When Au substituting for In (AuIn) in indium(III) phosphide (neutral, 2 unpaired electrons) is calculated with HSE06 (remark: from a small supercell, whose images affect the defect strongly), the distance from Au to P (the nearest P) is 2.46 Å, the stretching force constant between Au and P (the nearest P) is 3.7 eV/Å², the distance from Au to P (the 2nd to 4th nearest P) is 2.46 Å and the stretching force constant between Au and P (the 2nd to 4th nearest P) is 3.1 eV/Å².